Q: What does r²SCAN-D4//ωB97X-D3(BJ) give for the gas-phase dissociative electron attachment e⁻ + Zr(OMe)3(OSiMe3) → Zr(OMe)3⁻ + OSiMe3 (remark: not checked against measurements)?
A: The thermochemical threshold energy at 0 K is 5.29 eV.

Task: estimate the DD-PBE0 result for F on O's site in amorphous In-Ga-Zn oxide (In:Ga:Zn = 1:3:6) (at an O site originally bonded to In at 2.12 Å, Zn at 2.15 Å, In at 2.29 Å, In at 2.41 Å) (remark: a learned potential made the glass; not checked against measurements; one site in one model).
Answer: Fermi level, counted upwards from the conduction band minimum, at which the ion takes two electrons and parts into a neutral O vacancy and a distant ion (charge +1) -0.01 eV

Q: What does GGA-PBEsol give for the band of the up-and-down vibration of H bonded to three Mo (mixed with the in-plane vibration of H bonded to three Mo; one mode per cell) at the reacting site after the step Me* → CH2* + H* (earlier: Me is adsorbed alone) on bare Mo(110) (1.1 nm² cell) (remark: not checked against measurements; the product may have lower forms)?
A: The infrared intensity (per cell, field normal to the surface) is 0.8 km/mol.

Task: estimate the r²SCAN+rVV10 result for the reaction O-La(iPrCp)2* + H2O → O-La(iPrCp)(OH)* + iPrCpH (co-reactant's ligand exchange; following O-H* + La(iPrCp)3 → O-La(iPrCp)2* + iPrCpH; the grafted La is bonded to one O and two OH of the surface) on hydroxyl-terminated hexagonal La2O3(0001) with a surface OH density of 10.0 nm⁻² (in-plane supercell area 1.20 nm²).
Answer: zero-point correction to the activation barrier (from the adsorbed state) -0.13 eV, zero-point correction to the transition-state energy (relative to the separated reactants) -0.04 eV, zero-point correction to the adsorption energy before reaction 0.09 eV and zero-point correction to the reaction energy (from the separated reactants to the separated products) 0.07 eV

Task: estimate the r²SCAN+rVV10 result for wz-AlN with Hf and compensating vacancies on 6.25% and 2.08% of the cation lattice sites, respectively (ε = -3% (biaxial), (0001) film, Al44Hf3N48 SQS supercell, collective wurtzite-to-wurtzite inversion via the layered-hexagonal geometry) (remark: this method missed its lab check; real films switch at far lower fields).
Answer: intrinsic coercive field from the path's steepest slope (forward) 44.6 MV/cm and intrinsic coercive field from the path's steepest slope (backward) 44.7 MV/cm

Task: estimate the DFT-LDA result for HfO2:Sc (Pca2₁, 6.25% cation-site substitution, 1.56% of O sites vacant for charge balance) ((111)-oriented film at +1% epitaxial strain, biaxial, one Hf30Sc2O63 special quasirandom structure, uniform switching through the Pbcm phase, oxygen ions passing through the cation planes) (remark: the same calculation in r2SCAN+rVV10 missed its lab check; real films switch at far lower fields).
Answer: intrinsic coercive field from the path's steepest slope (forward) 20.5 MV/cm and intrinsic coercive field from the path's steepest slope (backward) 20.1 MV/cm

Q: What does HSE06 on r²SCAN geometries give for an In atom (neighbours O at 2.07, 2.08, 2.10, 2.20 and 2.26 Å; nearest metal Zn at 2.91 Å; 4.96 Å from the defect) at an O vacancy holding one H (charge 0; as H on metal; the missing O was bonded to 1 In and 3 Zn; nearest metals Zn at 1.9 Å, Zn at 2.1 Å, Zn at 2.3 Å, In at 2.5 Å and Ga at 3.7 Å) in amorphous InGaZnO4 (cooled at 270 K/ps) (remark: not checked against measurements; a learned potential made the glass; the structure isn't a minimum in HSE06; this method's Ga and In couplings were 30 to 70% too small in two measured radicals; the isotropic part lacks core polarization; this form is never the stable one in HSE06)?
A: The isotropic ¹¹⁵In hyperfine coupling is 97.0 MHz, the principal ¹¹⁵In hyperfine value (smallest in size) is 90.0 MHz, the principal ¹¹⁵In hyperfine value (middle in size) is 91.0 MHz and the principal ¹¹⁵In hyperfine value (largest in size) is 111 MHz.

Q: What does r²SCAN on r²SCAN+rVV10 geometries give for a surface Co atom (bonded to H and 9 Co, and to Ge of the adsorbate; 0.1 Å above the adsorbate-free surface's top heavy atom; one of 2 alike) beside the adsorbed product of the step GeH4 → GeH3* + H* on clean (0001) surface of cobalt (θ = 1.19 nm⁻²) (remark: the product may have lower forms)?
A: The Bader charge of Co (ground state) is -0.05 e, the Bader charge of Co (with the core hole, counting its charge) is -0.12 e, the local spin moment of Co (ground state) is 1.49 μB and the local spin moment of Co (with the core hole) is 0.35 μB.

Task: estimate the LAK on r²SCAN geometries result for a Ga atom (with a share of the trapped electrons; neighbours O at 1.86, 1.86 and 1.88 Å; nearest metal Ga at 2.39 Å; 2.31 Å from the defect) at interstitial H (charge -1; as a hydroxyl; nearest metals Ga at 2.3 Å, Ga at 2.5 Å, Ga at 2.6 Å, Zn at 2.6 Å and In at 2.6 Å) in amorphous 2:1:2 indium-gallium-zinc oxide (remark: such values missed their lab check; a learned potential made the glass; metals trap two of the electrons, and in HSE06 such forms are almost never as stable as charge +1; includes a lasting rearrangement of the glass).
Answer: quadrupole coupling C_Q of ⁷¹Ga -20.9 MHz and field-gradient asymmetry η 0.11

Task: estimate the r²SCAN + transition-state theory with r²SCAN vibrations result for the Mo vacancy in C11b-MoSi2(101) (Si termination) (ideal surface with the energetically preferred termination) (remark: this method missed its lab check on pure metals' adatoms; its lowest form is Si vacancy plus Si on Mo's site; a lower path may exist; may depend on the cell's size; may not be converged with the cell's size; uses lower magnetic states in which it wasn't relaxed; this ideal face wouldn't be stable in equilibrium; an unusually large prefactor, for which the harmonic approximation is untested).
Answer: log10 of the defect's own diffusion coefficient in cm²/s at 300 °C (across [010]) -34.3, log10 of the surface mass-transport diffusivity δD in cm³/s at 100 °C (across [010], stoichiometric crystal) -67.9, log10 of the surface mass-transport diffusivity δD in cm³/s at 300 °C (across [010], stoichiometric crystal) -46.4 and log10 of the surface mass-transport diffusivity δD in cm³/s at 400 °C (across [010], stoichiometric crystal) -40.5

Task: estimate the RPBE//r²SCAN+rVV10 result for the reaction Cl* + H* → HCl(g) (recombinative desorption) at the two atoms of the upper terrace's last dimer (Ge-Cl and Ge-H) on otherwise H-saturated Si(001)(2×1) containing rebonded SB steps (in-plane supercell area 4.73 nm²) (remark: r2SCAN+rVV10 missed its lab check on barriers; no saddle was found).
Answer: activation barrier 1.58 eV

Task: estimate the DD-r²SCAN result for La on Zr's site next to P on Si's site in ZrSiO4 in I41/amd (in its lowest form at each charge) (remark: not checked against measurements).
Answer: lowest principal value of the elastic dipole (positive if it expands the crystal) (charge 0) 19.5 eV, middle principal value of the elastic dipole (positive if it expands the crystal) (charge 0) 23.9 eV and highest principal value of the elastic dipole (positive if it expands the crystal) (charge 0) 24.2 eV

Task: estimate the r²SCAN on HSE06 geometries result for the Ga_As–Ga_As center in zincblende gallium arsenide in F-43m (charge -1, spin 1/2, about C1 symmetry, nucleus: As with 4 Ga at 2.45 to 2.49 Å, 4.14 Å from the atom with the most spin) (remark: sensitive to the k-mesh; the sign means little, as η is near 1).
Answer: quadrupole coupling eQVzz/h of ⁷⁵As -17.3 MHz

Q: What does RPBE on rescaled r²SCAN geometries give for a free-standing (110) nanofilm (thickness 1.82 nm) of titanium disilicide in Cmcm (atomic layers: 32, termination: Si on both faces, as-cut spacing to next Si layer: 0.40 Å, temperature: 300 K, transport direction: [001]) (remark: not checked against measurements)?
A: The ballistic conductance per width (Fermi level shifted by -0.2 eV) is 5.60 G₀/nm, the ballistic conductance per width (Fermi level shifted by -0.1 eV) is 5.70 G₀/nm, the ballistic conductance per width (Fermi level shifted by +0.1 eV) is 6.82 G₀/nm and the ballistic conductance per width (Fermi level shifted by +0.2 eV) is 7.13 G₀/nm.

Q: What does PBEsol on HSE06 geometries give for the Ca_Y–Hf_Y center in C-type yttria (charge -1, spin 1/2, on the Y site with 6 O at a mean 2.28 Å and the Y site with 6 O at a mean 2.28 Å, about C1 symmetry, nucleus: Ca with 6 O at 2.35 to 2.46 Å, part of the defect, 5.4 Å from the atom with the most spin)?
A: The quadrupole coupling eQVzz/h of ⁴³Ca is -4.00 MHz and the net spin on the atom (in its Voronoi cell) is 0.001 electrons.

Task: estimate the DD-r²SCAN result for the P_Si–O_i center in alpha-quartz silica in P3_221 (N↑ − N↓ equivalent to 0 μB at q = +1 and 1 μB at q = 0, higher-lying local minimum at q = 0).
Answer: transition level above valence band (+1/0) 4.27 eV and transition level below conduction band (+1/0) 6.31 eV

Q: What does r²SCAN give for an O vacancy near the interface of amorphous La2O3 on amorphous SiO2 (2.4 Å into the amorphous La2O3 from interface 1, total charge 0, reaction: the O vacancy + H2 → 2 H on its cations) (remark: one path at one site in one model; a lower spin state wasn't relaxed; not checked against measurements)?
A: The energy of the final state relative to the neutral site alone and H2 in the gas is -1.52 eV.

Task: estimate the r²SCAN+rVV10 result for a shorted capacitor of wurtzite Al0.67Sc0.33N (0001) on Pt(111) and under W-ended WN(0001) (8 cation planes thick, ordered alloy with zigzag chains of the rarer cation, fcc Pt and NiAs-type WN strained to fit the film, abrupt single-domain model, polarized toward the top interface, planes counted from the interface that the polarization points away from) (remark: not checked against measurements).
Answer: mean cation Bader charge in cation plane 7 2.23 e and mean cation Bader charge in cation plane 8 2.10 e

Q: What does r²SCAN with half a core hole give for an O atom (of a hydroxyl; neighbours Ga at 1.90 Å (which has 4 O), Ga at 1.95 Å (5 O); H at 1.002 Å; 1.0 Å from the defect) at interstitial H (charge +1; as a hydroxyl; nearest metals Ga at 2.2 Å, Ga at 2.4 Å, Ga at 2.5 Å, In at 2.9 Å and Ga at 3.3 Å) in indium gallium oxide (amorphous, 1 In per 2 Ga) (broadened by 1 eV, energy scale aligned to the experimental peak of ZnO) (remark: not checked against measurements; a learned potential made the glass)?
A: The peak cross-section of the O K-edge absorption (1st of 2 peaks) is 0.91 Mb and the peak cross-section of the O K-edge absorption (2nd of 2 peaks) is 1.38 Mb.

Task: estimate the r²SCAN ΔSCF result for the Cl_O–Ge_Zr center in baddeleyite (zirconium dioxide) (charge -1, on the O site with 3 Zr at 2.05 to 2.16 Å, atom: Cl with 4 Zr at 2.40 to 3.24 Å, 1 Ge at 2.49 Å and 6 O at 2.74 to 2.97 Å, part of the defect) (remark: such values missed their lab check, which had only other elements).
Answer: core-level Cl 2p binding-energy shift (relative to Cl on O's site at charge +1) -1.00 eV, initial-state part of the Cl 2p shift (relative to Cl on O's site at charge +1) -0.82 eV and final-state (screening) part of the Cl 2p shift (relative to Cl on O's site at charge +1) -0.18 eV

Task: estimate the LAK on r²SCAN geometries result for a Zn atom (bonded to 4 O; to 3 O without the defect; 2.40 Å from the defect) at interstitial H (charge -1; as a hydroxyl; nearest metals Zn at 2.3 Å, Zn at 2.4 Å, Zn at 2.4 Å, In at 2.7 Å and Zn at 2.8 Å) in amorphous In-Zn oxide (In:Zn = 1:3) (remark: such values missed their lab check; a learned potential made the glass; it may ionize in a larger cell; metals trap two of the electrons, and in HSE06 such forms are almost never as stable as charge +1; includes a lasting rearrangement of the glass).
Answer: quadrupole coupling C_Q of ⁶⁷Zn 30.4 MHz

Task: estimate the r²SCAN+rVV10 result for zinc and tin co-doped GaN, hexagonal BN-like polymorph with planarity enforced, 12.5% and 12.5% of cation sites respectively (relaxed lattice parameters and positions (zero stress), one Ga36Zn6Sn6N48 SQS, no configurational averaging) (remark: not checked against measurements).
Answer: lattice constant a 3.351 Å and lattice constant c 4.774 Å

Task: estimate the binary-encounter-Bethe (BEB) theory on G0W0 levels//ωB97X-D3(BJ) result for gaseous Te(OH)2 (name: dihydroxotellurium) (remark: not checked against measurements).
Answer: electron-impact ionization rate coefficient (Maxwellian electrons, kT = 2 eV) 4.9e-16 m³/s, electron-impact ionization rate coefficient (Maxwellian electrons, kT = 3 eV) 3e-15 m³/s, electron-impact ionization rate coefficient (Maxwellian electrons, kT = 5 eV) 1.6e-14 m³/s and electron-impact ionization rate coefficient (Maxwellian electrons, kT = 10 eV) 7e-14 m³/s

Q: What does PBE0-D3(BJ)/SMD//B3LYP-D4 give for HF2⁻-mediated Si–Si scission of SiH3-SiH3 (a cluster representing silicon) in aqueous medium (4 extra explicit H2O, [etchant] = 1 M, associative pathway) (remark: this method missed its lab check; no saddle was found, so a constrained structure stands in for it)?
A: The Gibbs energy of the second transition state relative to the separated reactants (Si-Si breaks, 25 °C) is 96.2 kJ/mol.